| Formula | Space group | Case | Theory | Remark | Result |
|---|---|---|---|---|---|
| B- and P-doped silica glass with B:P:Si = 3:2:14 (simulated as Si28B6P4O75) | - | one Xe atom, TS at the diffusion bottleneck of one supercell, ring containing 7 Si, 1 B, 3 P and 11 O, centred 2.22 Å from the nearest atom of the undistorted network, closest approach Xe···O 2.84 Å | r2SCAN+rVV10 | the glass is a bond-switching model | harmonic wavenumber of the guest with the glass held still (highest mode) 150 cm-1; harmonic wavenumber of the guest with the glass held still (2nd highest mode) 60 cm-1 |
| the gas-phase dissociation SiMe2(NHtBu)⁻ → SiMe(NHtBu) + CH3⁻ | - | - | ωB97M-V//ωB97X-D3(BJ) | not checked against measurements | dissociation energy at 0 K 2.79 eV |
| clean Mo(110) surface | - | reaction BuCHCH2 → C6H11* + H* (by C-H scission; BuCHCH2 = 1-hexene), 1.12 nm² periodic slab model | rev-vdW-DF2//r2SCAN+rVV10 | r2SCAN+rVV10 missed its lab check on barriers | activation barrier (from the adsorbed state) 0.44 eV; transition-state energy (relative to the separated reactants) -1.58 eV |
| COH* → CO* + H* on the Mo/N-terminated β-Mo2N(001) surface | - | - | rev-vdW-DF2 | - | O-H distance in the transition state (breaking bond) 1.36 Å; magnitude of the transition state's imaginary frequency (rigid slab) 1426 cm-1; net Bader charge on the adsorbate in the transition state -1.05 e; zero-point correction to the forward barrier -0.18 eV |
| single gas-phase pair of neutral Mn and Ge atoms | - | most stable electronic state found, E = 0 for the dissociated atoms | scalar-relativistic r2SCAN | not checked against measurements | interaction energy (0.6 Å apart) 694.2 eV; interaction energy (0.7 Å apart) 413.7 eV; interaction energy (0.8 Å apart) 255.8 eV; interaction energy (0.9 Å apart) 158.6 eV; interaction energy (1 Å apart) 98.71 eV; interaction energy (1.1 Å apart) 62.35 eV |
| SiH3N(C(CH3)(NCH3))(CH3)* → Me-amd* + SiH3* on Si-terminated RhSi(011) (MnP-type, b < a < c) | - | Me-amd: N,N'-dimethylacetamidinate | optB88-vdW//rev-vdW-DF2 | the same calculation in rev-vdW-DF2 missed its lab check; a lower path, on which other bonds change too, may exist; it probably has a faster way to split; only an estimate, as no saddle converged | activation barrier from the adsorbed reactant 0.61 eV; energy of the transition state relative to the gas-phase reactant -1.12 eV |
| slab model of the monoclinic HfO2 (-101) surface (P21/c, free-standing, 8 cation layers) | - | H2O coverage of 3 per 35 Å² on each side | r2SCAN+rVV10 | not checked against measurements; sensitive to the arrangement of H | mean cation Bader charge in cation layer 7 (counted from the face with the higher vacuum level) 2.65 e; mean cation Bader charge in cation layer 8 (counted from the face with the higher vacuum level) 2.67 e |
| magnesium aluminate spinel | Fd-3m | H at an interstitial site (H(i)), using elemental reference phases for the atomic chemical potentials | rev-vdW-DF2 with HSE06 band edges | a lower state may be missing; not checked against measurements | formation energy with Fermi level in mid gap 1.51 eV; most stable charge with Fermi level in mid gap 1 e |
| Pd15P2 | R-3 | - | RPBE//rev-vdW-DF2 | not checked against measurements; counts from a falsely ferromagnetic state of an element | energy of formation (from solid Pd and black phosphorus) -0.3 eV per atom |
| single gas-phase pair of neutral He and Ru atoms | - | lowest electronic state found, unrestricted calculation | scalar-relativistic CCSD(T) | unlike r2SCAN's | net number of unpaired spins (0.125 Å apart) 0.00; net number of unpaired spins (0.15 Å apart) 0.00 |
| reaction Ti(CH3CH(CH3)O)2* → Ti(CH3CH(CH3)O)(CH3C(CH3)O)* + H* on N/Ti-terminated TiN(100) | - | - | RPBE//rev-vdW-DF2 | this method puts whole depositions too far uphill | reaction energy (each species adsorbed separately) 1.38 eV |
| the aqueous equilibrium [Ti(OH)4(H2O)2] + C5H9NO2 ⇌ [Ti(C5H8NO2)(OH)3(H2O)] + 2 H2O | - | ligand, in any protonation state: L-prolinate | PBE0-D3(BJ)/SMD//B3LYP-D4 with no outer waters | not checked against measurements, and ωB97M-V/SMD's mean absolute error on binding constants is 8.1 log units | log10 of the equilibrium constant at 25 °C 7.3 |
| an isolated pair of neutral Tc and Sn atoms | - | lowest electronic state found, classical scattering by the repulsive part of the potential, by centre-of-mass energy | scalar-relativistic r2SCAN | not checked against measurements | momentum-transfer cross section (at 100 eV) 5.31 Å²; momentum-transfer cross section (at 300 eV) 3.36 Å²; momentum-transfer cross section (at 1000 eV) 1.88 Å²; momentum-transfer cross section (at 3000 eV) 1.03 Å² |
| substrate-free ZrO2 film with a thickness of 6 cation layers, cut parallel to the (010) plane of the polar Pca21 crystal | - | polar axis ∥ c, adsorbate-free | r2SCAN+rVV10 | not checked against measurements | spacing between cation layers 1 and 2 (counted from the surface, mean of both faces) 2.276 Å; spacing between cation layers 2 and 3 (counted from the surface, mean of both faces) 2.713 Å; spacing between cation layers 3 and 4 (counted from the surface, mean of both faces) 2.340 Å |
| CH3CHC adsorbed on Ni(111) | - | - | rev-vdW-DF2 | this method missed its lab check | formation energy (against CH4(g) and H2(g)) 2.43 eV |
| bare Cu(111) | - | reaction ethanedithiol → HS* + C2H4* + HS* (in which further bonds part too; ethanedithiol = 1,2-ethanedithiol), 0.88 nm² cell | r2SCAN+rVV10 | this method missed its lab check on barriers | activation barrier (from the adsorbed state) 0.59 eV; transition-state energy (relative to the separated reactants) -0.64 eV |
| N,N'-diisopropylformamidine adsorbed on α-cristobalite SiO2(101) with 4.9 single silanols per nm² | - | not dissociated, surface concentration 0.61E14 cm-2 | HSE06-D3//r2SCAN+rVV10 | the same calculation in r2SCAN+rVV10 missed its lab check | adsorption energy (negative if bound) -1.23 eV |
| O-deficient t-ZrO2 (P42/nmc) with 1.56% of O sites vacant and uncompensated | - | in-plane lattice fixed to that of the (111)-oriented polar phase under 0% biaxial strain, own lowest-energy orientation, Zr32O63 supercell | r2SCAN+rVV10 | - | effective coordination number of Zr 6.5; mean bond length of Zr 2.154 Å; effective coordination number of O 3.3; mean bond length of O 2.154 Å |
| gas-phase silyl group transfer between SiH2Cl2 and SiHCl3 producing SiH2ClSiCl3 and HCl | - | - | ωB97X-D3(BJ) | - | Si-Cl distance (reacting bond in the first reactant) 2.04 Å; Si-Cl Mayer bond order (reacting bond in the first reactant) 1.18; Hirshfeld charge on the Si in the first reactant 0.35 e; H-Si distance (reacting bond in the second reactant) 1.47 Å; H-Si Mayer bond order (reacting bond in the second reactant) 0.94 |
| substrate-free Hf0.5Zr0.5O2 film with a thickness of 6 cation layers, cut parallel to the (001) plane of the polar Pca21 crystal | - | polar axis c, Hf and Zr in alternate planes, 1×2 cell, with 2 × (OH⁻ added on the positive face and H⁺ added on the negative face), doped with 2 Y for Hf and 1 O vacancy per 53 Å² cell, dopants in the middle layers | r2SCAN on r2SCAN+rVV10 geometries | not checked against measurements; the doped film is only metastable; includes a lasting rearrangement of the host; sensitive to the arrangement of H; its sign can depend on which middle layer the dopants took | change on doping in the vacuum-level step (polarization's positive face minus polarization's negative face) -0.74 eV |
| single gas-phase pair of neutral Al and Nb atoms | - | most stable electronic state found, E = 0 for the dissociated atoms | scalar-relativistic CCSD(T) | not checked against measurements | interaction energy (1.4 Å apart) 18.83 eV; interaction energy (1.6 Å apart) 7.569 eV; interaction energy (2 Å apart) 0.208 eV; interaction energy (2.2 Å apart) -1.308 eV; interaction energy (2.4 Å apart) -1.901 eV |
| perovskite-phase LaLuO3 | - | (001)-oriented film under -1% biaxial strain, space group P21/m, pseudocubic axes with a ≤ b, single domain, 0 K, constant strain | DFT (LDA) | not checked against measurements | lowest principal static permittivity 24.0; middle principal static permittivity 29.2; highest principal static permittivity 33.4 |
| Ge(100)-(2×1) surface made up of H–Ge–Ge–OH dimers with all OH groups on one side of the row | - | band of the bend of GeH bonded to three Ge (2 modes per cell) at the reacting site before the step O-H* + Hf(NMe2)4 → O-Hf(NMe2)3* + HNMe2, slab model with a cell area of 1.3 nm² | r2SCAN+rVV10 | - | harmonic wavenumber (intensity-weighted mean) 548 cm-1; harmonic wavenumber with D in place of H 391 cm-1 |
| formation of SiF2(OH)2 and Si(OH)4 from HF and Si(OH)3(OSiF(OH)2) in an aqueous medium | - | pure water as a continuum only, non-dissociated solutes at 1 mol/L | ωB97M-V/C-PCM//B3LYP-D4 | checked against only a few measurements | Gibbs energy of reaction at 25 °C -23.3 kJ/mol |
| rutile TiO2 with 1 Er for Ti and 1 F for O in 8 formula units | - | lowest arrangement found, stress-free, space group Cm, the ideal rutile cell's axes a ≤ b | r2SCAN+rVV10 | not checked against measurements; undoped rutile TiO2 comes out much too soft; includes local shifts around the defects | mean polar displacement of Ti along a 0.003 Å; mean polar displacement of Ti along b 0.003 Å; mean polar displacement of Ti along c 0.004 Å |
| F-covered Ir(111) at a coverage of 11.8 F atoms/nm², starting from the clean surface | - | reaction F(g) → F(surface), in-plane supercell area: 0.76 nm2 | r2SCAN+rVV10 | this method missed its lab check | mean reaction energy (from zero up to this coverage) -3.48 eV |
| non-polar orthorhombic (Pbcn) HfO2 with Lu on 6.25% of the cation sites and compensating vacancies on 1.56% of the O sites | - | stress-free, one quasi-random Hf30Lu2O63 cell | HSE06 on r2SCAN+rVV10 geometries | not checked against measurements | highest filled level relative to the polar Pca21 phase's (aligned at the anions) -0.31 eV; lowest empty level relative to the polar Pca21 phase's (aligned at the anions) -0.08 eV |
| splitting of CH3NH* into CH3* and NH* on the RuAl(100) surface with aluminum as the outermost layer | - | - | harmonic transition-state theory on r2SCAN+rVV10//rev-vdW-DF2 | the same calculation in rev-vdW-DF2 missed its lab check on barriers | log10 of the forward rate constant in s⁻¹ (200 °C) -10.3; log10 of the forward rate constant in s⁻¹ (300 °C) -6.0; log10 of the forward rate constant in s⁻¹ (400 °C) -3.0; log10 of the backward rate constant in s⁻¹ (300 °C, per site at unit coverages) -7.6 |
| gas-phase dissociation SiH3Ph⁺ → SiH3⁺ + Ph | - | - | ωB97M-V//ωB97X-D3(BJ) | not checked against measurements | dissociation energy at 0 K 3.21 eV |
| reaction of SiH3-Br with aqueous H3O⁺ that breaks the Si-Br bond by acid hydrolysis | - | 3 extra explicit H2O, [etchant] = 1 M, associative pathway | DLPNO-CCSD(T)/CBS//B3LYP-D4 plus ωB97M-V/SMD solvation | this method missed its lab check; probably too high, as the hydronium must stay beside the bond | Gibbs energy of the reactant complex relative to the separated reactants (25 °C) 35.0 kJ/mol; Gibbs energy of the intermediate relative to the separated reactants (adduct, 25 °C) 52.9 kJ/mol; Gibbs energy of the second transition state relative to the separated reactants (Si-Br breaks and H transfer, 25 °C) 62.9 kJ/mol; Gibbs energy of the product complex relative to the separated reactants (25 °C) 42.0 kJ/mol |
| clean W(110) surface | - | W atom (in C5O5W; bonded to 5 C, and to 3 W of the surface) of reacted W(CO)6 (split into C5O5W (on W) and CO (on W)), at a coverage of 0.88/nm² | r2SCAN ΔSCF on r2SCAN+rVV10 geometries | its lab check passed, but had no case like this; other products may be lower; less sure for a transition metal in a compound | core-level W 4f7/2 binding energy (from the Fermi level, calibrated to one measured line) 31.10 eV; core-level W 4f7/2 binding-energy shift (relative to the substrate's own line) -0.29 eV; initial-state part of the W 4f7/2 shift (relative to the substrate's own line) -0.50 eV; final-state (screening) part of the W 4f7/2 shift (relative to the substrate's own line) 0.21 eV |
| a-In–Ga–Zn–O with cation ratio In:Ga:Zn = 5:1:6 | - | O atom (bonded to 1 In, 1 Ga and 2 Zn; 3.43 Å from the defect) at interstitial H (charge +1; as a hydroxyl; nearest metals Zn at 2.3 Å, In at 2.4 Å, In at 2.5 Å, Zn at 2.6 Å and In at 3.0 Å) | HSE06 on r2SCAN geometries | such values missed their lab check; a learned potential made the glass | quadrupole coupling C_Q of ¹⁷O 3.17 MHz |